First-principles data

CaPd3B in P4mm (+1.5% shear strain between [001] and [110]) was studied in PBEsol, where its DOS within ~0.2 eV of E<sub>F</sub> equals 0.378 states/eV per atom, its total energy per atom referenced to zero strain equals 0.067 meV per atom and its shear stress equals 0.087 GPa.
BaPt2In2 in I4/mmm was studied in optPBE-vdW, where its DOS within ~0.2 eV of E<sub>F</sub> equals 0.591 states/eV per atom.
ordered Sr<sub>0.5</sub>Ca<sub>1.5</sub>Zn in P4/mmm was studied in r2SCAN, where its DOS within ~0.2 eV of E<sub>F</sub> equals 0.786 states/eV per atom, its isotropically averaged Drude plasma energy equals 4.171 eV, its bare in-plane plasma frequency ω<sub>p</sub>,ab equals 4.359 eV, its product of resistivity and electron mean free path, averaged over directions equals 15.77 10⁻¹⁶ Ω m², its basal-plane ρλ equals 15.20 10⁻¹⁶ Ω m² and its ρ<sub>0</sub> × λ (∥ c) equals 17.05 10⁻¹⁶ Ω m².
Within LDA, PtNiSe4 in C2/m is found to have a DOS within ~0.2 eV of E<sub>F</sub> of 0.428 states/eV per atom.
MgRhZn in Amm2 was studied in LDA, where its DOS within ~0.2 eV of E<sub>F</sub> equals 0.259 states/eV per atom.
PtIn<sub>2</sub> in I4/mcm was studied in optB88-vdW (remark: doubtful), where its DOS within ~0.2 eV of E<sub>F</sub> equals 0.372 states/eV per atom.
Within TASK, BaCuSiGe<sub>2</sub> in I4mm is found to have a DOS within ~0.2 eV of E<sub>F</sub> of 0.165 states/eV per atom.
Within LDA, Ni<sub>2</sub>AgCuIn<sub>2</sub> in P3m1 (biaxially strained by -3% in the (11-20) plane) is found to have a DOS within ~0.2 eV of E<sub>F</sub> of 0.451 states/eV per atom and a mean in-plane normal stress in the tension-positive convention of -7.611 GPa.
Within HSE12s, BaNiGa<sub>2</sub> in R-3m (fixed BaIrGa<sub>2</sub> cell) is found to have a DOS within ~0.2 eV of E<sub>F</sub> of 0.683 states/eV per atom and an average band velocity magnitude at E<sub>F</sub> of 4.751 10⁵ m/s.
Pt2Cu5Ni in I4/mmm was studied in r2SCAN (remark: doubtful: the average over energy may be far from the value at the Fermi level itself, and can even change the other way), where its DOS within ~0.2 eV of E<sub>F</sub> equals 0.679 states/eV per atom.
Within r2SCAN, Ta<sub>5</sub>Cr in P4/mmm is found to have a DOS within ~0.2 eV of E<sub>F</sub> of 1.232 states/eV per atom.
CaFeO<sub>2</sub> in P4/mmm (fixed CaCuO<sub>2</sub> cell) was studied in PBEsol, where its DOS within ~0.2 eV of E<sub>F</sub> equals 0.455 states/eV per atom, its average band velocity magnitude at E<sub>F</sub> equals 3.711 10⁵ m/s, its near-E<sub>F</sub> spin polarization equals -58.32 % and its maximum site-projected spin moment equals 2.584 Bohr magnetons.